Within r2SCAN, InN (P6_3/mmc) is found to have a volumetric mass density of 7.23 g/cm3 and a cohesive energy Ec of 3.58 eV per atom. When InN (P63mc) is measured, the density is 6.88 g/cm³ and the cohesive energy is 3.86 eV per atom (heats of formation).